DFT results

Crystal  Symmetry  Functional  Result
Cs₂Hg₂UBr₆  C2/m  r2SCAN+rVV10  field gradient Vzz (Cs) -2.74 ×10²¹ V/m²; field gradient's asymmetry (Cs) 0.69; quadrupole coupling size (Cs) 0.227 MHz; highest NQR line (Cs) 0.046 MHz
Mg₂Pd₅As  Pbam  r2SCAN  field gradient Vzz (Mg) 0.59 ×10²¹ V/m²; field gradient's asymmetry (Mg) 0.83; quadrupole coupling size (Mg) 2.81 MHz; highest NQR line (Mg) 0.766 MHz; field gradient Vzz (As) 5.76 ×10²¹ V/m²; field gradient's asymmetry (As) 0.12
Pd₆Cu₅Bi  Cmmm  r2SCAN  field gradient Vzz (Bi) -20.3 ×10²¹ V/m²; field gradient's asymmetry (Bi) 0.05; quadrupole coupling size (Bi) 207 MHz; highest NQR line (Bi) 34.5 MHz
Li₃CrPu₂S₆  C2/m  r2SCAN  field gradient Vzz (Cr) 0.58 ×10²¹ V/m²; field gradient's asymmetry (Cr) 0.66; quadrupole coupling size (Cr) 2.12 MHz; highest NQR line (Cr) 1.13 MHz
Sr₂YbSbO₆  P2₁/c  r2SCAN  field gradient Vzz (Sr) -4.57 ×10²¹ V/m²; field gradient's asymmetry (Sr) 0.44; quadrupole coupling size (Sr) 33.7 MHz; highest NQR line (Sr) 5.52 MHz; field gradient Vzz (Sb) 0.76 ×10²¹ V/m²; field gradient's asymmetry (Sb) 0.98
LaRuIr₂Al₄  R3̄m  r2SCAN  field gradient Vzz (La) -3.09 ×10²¹ V/m²; field gradient's asymmetry (La) 0.00; quadrupole coupling size (La) 15.4 MHz; highest NQR line (La) 3.29 MHz; field gradient Vzz (Ru) -2.26 ×10²¹ V/m²; field gradient's asymmetry (Ru) 0.00
HfTi₂AgN  P4/mmm  r2SCAN  field gradient Vzz (Hf) -25.2 ×10²¹ V/m²; field gradient's asymmetry (Hf) 0.00; quadrupole coupling size (Hf) 2050 MHz; highest NQR line (Hf) 439 MHz; field gradient Vzz (Ti) -7.69 ×10²¹ V/m²; field gradient's asymmetry (Ti) 0.06
Co₄NiAl₅  P4/mmm  r2SCAN  field gradient Vzz (Ni) -0.38 ×10²¹ V/m²; field gradient's asymmetry (Ni) 0.19; quadrupole coupling size (Ni) 1.50 MHz; highest NQR line (Ni) 0.753 MHz
Ge₂SiF₈  C2/m  r2SCAN+rVV10  field gradient Vzz (Ge) -18.9 ×10²¹ V/m²; field gradient's asymmetry (Ge) 0.09; quadrupole coupling size (Ge) 89.7 MHz; highest NQR line (Ge) 14.9 MHz; field gradient Vzz (Si) -0.58 ×10²¹ V/m²; field gradient's asymmetry (Si) 0.15
Ba2In2O5  I-42m  r2SCAN  field gradient Vzz (Ba) 7.92 ×10²¹ V/m²; field gradient's asymmetry (Ba) 0.13; quadrupole coupling size (Ba) 45.2 MHz; highest NQR line (Ba) 22.7 MHz; field gradient Vzz (In) 12.1 ×10²¹ V/m²; field gradient's asymmetry (In) 0.97
Nb₃WS₆  P6₃22  r2SCAN  field gradient Vzz (W) 12.5 ×10²¹ V/m²; field gradient's asymmetry (W) 0.20; field gradient Vzz (S) 2.26 ×10²¹ V/m²; field gradient's asymmetry (S) 0.53; quadrupole coupling size (S) 3.79 MHz; highest NQR line (S) 1.98 MHz
CsCdAsSe₃  P2₁/c  r2SCAN+rVV10  field gradient Vzz (As) -17.4 ×10²¹ V/m²; field gradient's asymmetry (As) 0.43; quadrupole coupling size (As) 131 MHz; highest NQR line (As) 67.3 MHz
monoclinic Li₂Fe(SO₄)₂  -  r2SCAN+U  field gradient Vzz (S) 0.96 ×10²¹ V/m²; field gradient's asymmetry (S) 0.98; quadrupole coupling size (S) 1.60 MHz; highest NQR line (S) 0.923 MHz
SrCo₆O₁₁  P6₃/mmc  r2SCAN+U  field gradient Vzz (Sr) -3.90 ×10²¹ V/m²; field gradient's asymmetry (Sr) 0.03; quadrupole coupling size (Sr) 28.7 MHz; highest NQR line (Sr) 4.79 MHz
Co₂Pd  Pnma  r2SCAN  field gradient Vzz (Pd) 0.99 ×10²¹ V/m²; field gradient's asymmetry (Pd) 0.35; quadrupole coupling size (Pd) 15.8 MHz; highest NQR line (Pd) 4.62 MHz
YbFe₂Ge₂  I4/mmm  r2SCAN  field gradient Vzz (Fe) 0.34 ×10²¹ V/m²; field gradient's asymmetry (Fe) 0.00; field gradient Vzz (Ge) 6.61 ×10²¹ V/m²; field gradient's asymmetry (Ge) 0.00; quadrupole coupling size (Ge) 31.3 MHz; highest NQR line (Ge) 5.22 MHz
In5Ti2Cl12  C2/m  r2SCAN+U+rVV10  field gradient Vzz (Ti) 2.64 ×10²¹ V/m²; field gradient's asymmetry (Ti) 0.18; quadrupole coupling size (Ti) 15.8 MHz; highest NQR line (Ti) 3.37 MHz
BaPdTeO₆  P312  r2SCAN  field gradient Vzz (O) -12.5 ×10²¹ V/m²; field gradient's asymmetry (O) 0.67; quadrupole coupling size (O) 7.75 MHz; highest NQR line (O) 2.17 MHz
SrAlO(BO₃)  Pccn  r2SCAN  field gradient Vzz (Sr) 4.32 ×10²¹ V/m²; field gradient's asymmetry (Sr) 0.84; quadrupole coupling size (Sr) 31.8 MHz; highest NQR line (Sr) 4.99 MHz; field gradient Vzz (Al) -1.13 ×10²¹ V/m²; field gradient's asymmetry (Al) 0.63
FeNi₃  Imm2  r2SCAN  field gradient Vzz (Fe) -2.60 ×10²¹ V/m²; field gradient's asymmetry (Fe) 0.18
NaNiNpS3  Cmcm  r2SCAN  field gradient Vzz (Na) -0.28 ×10²¹ V/m²; field gradient's asymmetry (Na) 0.24; quadrupole coupling size (Na) 0.713 MHz; highest NQR line (Na) 0.360 MHz; field gradient Vzz (Ni) 2.98 ×10²¹ V/m²; field gradient's asymmetry (Ni) 0.37
BNH₂Br₂  Cmc2₁  r2SCAN+rVV10  field gradient Vzz (B) -0.51 ×10²¹ V/m²; field gradient's asymmetry (B) 0.78; quadrupole coupling size (B) 0.503 MHz; highest NQR line (B) 0.276 MHz; field gradient Vzz (N) 1.10 ×10²¹ V/m²; field gradient's asymmetry (N) 0.93
AsIF₃  Pc  r2SCAN+rVV10  field gradient Vzz (As) -27.2 ×10²¹ V/m²; field gradient's asymmetry (As) 0.05; quadrupole coupling size (As) 205 MHz; highest NQR line (As) 102 MHz; field gradient Vzz (I) 94.2 ×10²¹ V/m²; field gradient's asymmetry (I) 0.33
CaLa₂YSb₄  P2/m  r2SCAN+rVV10  field gradient Vzz (Ca) -0.06 ×10²¹ V/m²; field gradient's asymmetry (Ca) 0.77; quadrupole coupling size (Ca) 0.061 MHz; highest NQR line (Ca) 0.012 MHz; field gradient Vzz (Y) -0.40 ×10²¹ V/m²; field gradient's asymmetry (Y) 0.36
Ba₃Mg₂Sn₉  Immm  r2SCAN  field gradient Vzz (Mg) -0.39 ×10²¹ V/m²; field gradient's asymmetry (Mg) 0.70; quadrupole coupling size (Mg) 1.88 MHz; highest NQR line (Mg) 0.521 MHz
BaAu2SiTe4  I-42m  r2SCAN+rVV10  field gradient Vzz (Te) -45.8 ×10²¹ V/m²; field gradient's asymmetry (Te) 0.63
SrNiGe2Si  I4mm  r2SCAN  field gradient Vzz (Sr) 2.32 ×10²¹ V/m²; field gradient's asymmetry (Sr) 0.00; quadrupole coupling size (Sr) 17.1 MHz; highest NQR line (Sr) 2.86 MHz; field gradient Vzz (Ni) -1.99 ×10²¹ V/m²; field gradient's asymmetry (Ni) 0.00
PdSn4As2  C2/m  r2SCAN+rVV10  field gradient Vzz (As) 4.52 ×10²¹ V/m²; field gradient's asymmetry (As) 0.69; quadrupole coupling size (As) 34.0 MHz; highest NQR line (As) 18.3 MHz
GaNbO₄  C2/m  r2SCAN  field gradient Vzz (Ga) 1.98 ×10²¹ V/m²; field gradient's asymmetry (Ga) 0.03; quadrupole coupling size (Ga) 8.19 MHz; highest NQR line (Ga) 4.10 MHz; field gradient Vzz (Nb) -3.00 ×10²¹ V/m²; field gradient's asymmetry (Nb) 0.42
Ca₃WN₃  P6₃/m  r2SCAN  field gradient Vzz (N) 4.06 ×10²¹ V/m²; field gradient's asymmetry (N) 0.73; quadrupole coupling size (N) 2.01 MHz; highest NQR line (N) 1.87 MHz
Ho₂HfS₅  Pnma  r2SCAN  field gradient Vzz (Hf) -10.5 ×10²¹ V/m²; field gradient's asymmetry (Hf) 0.80; quadrupole coupling size (Hf) 856 MHz; highest NQR line (Hf) 171 MHz
WRu₃  Pmm2  r2SCAN  field gradient Vzz (W) 8.58 ×10²¹ V/m²; field gradient's asymmetry (W) 0.12